Simulation summary

H-terminated diamond(110), reaction SiH3(g) + H* → SiH4(g) (abstraction by a radical) at a surface C atom, surface supercell of 1.07 nm² by r2SCAN+rVV10 => Si-H distance at the transition state (a bond that the reaction forms) 1.67 Å, C-H distance at the transition state (a bond that the reaction breaks) 1.51 Å, lower bound on the transition state's imaginary frequency 1041 cm-1
Si0.5Ge0.5(100)-(2×1) surface, each dimer atom capped by one Cl, etch step H(g) → H (on its neighbour Si), with the surface's Si-Si parted (the first reaction of H• near the Si-Si back bond of (*GeCl)(*Si)2SiCl), near the site: one Si atom starts bonded to Si at 2.36, Si at 2.36, Si at 2.39, Ge at 2.41 Å, 1.22 nm² cell by r2SCAN+rVV10 (remark: one random arrangement of the alloy; the saddle may be that of another motion) => Si-H distance at the transition state (a bond that the reaction forms) 4.27 Å, lower bound on the transition state's imaginary frequency 178 cm-1